α-cristobalite SiO2(101) with 4.9 single silanols per nm², reaction O-H* + Nb(NtBu)(NEt2)3 → O-Nb(NtBu)(NEt2)2* + HNEt2 (first ligand exchange), 1.63 nm² cell / HSE06-D3(BJ)//r2SCAN+rVV10 (remark: not checked against measurements) / reactant Ead (negative for exothermic adsorption): -1.38 eV / net energy change from isolated reactants to isolated products: -1.70 eV / reaction energy from separated reactants to separated products at the most favorable site found: -1.85 eV / energy of reaction with all products still adsorbed, relative to the isolated reactants: -1.98 eV / desorption energy of the gas-phase product: 0.29 eV
clean GaAs(001)-c(4×4)α, reaction H2S(g) → SH* + H* (dissociative adsorption; SH goes to the Ga atom and H to the As atom) at the two atoms of one dimer (bare Ga and bare As), the dimer is the middle one of its block, 1.28 nm² cell / r2SCAN+rVV10 (remark: not checked against measurements) / pre-reaction adsorption energy, negative when bound: -0.67 eV / ΔE_rxn from the separated reactants to the product: -0.77 eV
bare α-Al2O3(0001), reaction SiH2(NHtBu)2 → SiH2(NHtBu)* + NHtBu* (dissociative adsorption), 1.37 nm² cell / HSE06-D3(BJ)//r2SCAN+rVV10 (remark: not checked against measurements; includes a rearrangement of the surface; that state lies past the path's highest saddle) / reactant Ead (negative for exothermic adsorption): -3.49 eV
Br/Ge(100)-(2×1) with Br-Ge-Ge-Br dimers, etch step Br2(g) → Br (on a further Ge) + Br (on the site's neighbour Ge and the site's own Ge), with the surface's Ge-Ge (the named bond) parted (the first reaction of Br2 near the Ge-Ge back bond of (*Ge)2(*GeBr)GeBr), simulation cell of 1.28 nm² / RPBE//r2SCAN+rVV10 (remark: not checked against measurements) / initial-state adsorption energy Ead (negative for binding): 0.12 eV / reaction energy ΔEr (product relative to isolated reactants): 1.23 eV